DFT results

Calculations on a (2-1-11)-oriented Zr6O surface [P-31m, No. 162] (terminated by 3 Zr over O) with r2SCAN meta-GGA yield an outward relaxation of surface Zr atoms relative to the slab center of -0.12 Å.
In experiments on NiSi (Pnma), the work function is 4.7 eV. With r2SCAN meta-GGA, we obtain for the (100) surface of B2 NiSi [Pm-3m] (ending in half a plane of Ni over Si) a work function φ of 4.98 eV.
Calculations on Vac_{Al}-Hf_{Al} in theta-Al2O3 with PBE0 (remark: at or just beyond a band edge in HSE06) yield a charge-state transition level (-3/-2) referenced to the VBM of 7.13 eV and a charge-state transition level (-3/-2) under the CBM of 0.19 eV.
With r2SCAN meta-GGA, we obtain for a (01-12)-oriented MgS surface [R3m, No. 160] (terminated by a half-occupied layer of S over Mg, S and Mg, from the bulk band edges) an E_vac − E_VBM of 6.74 eV.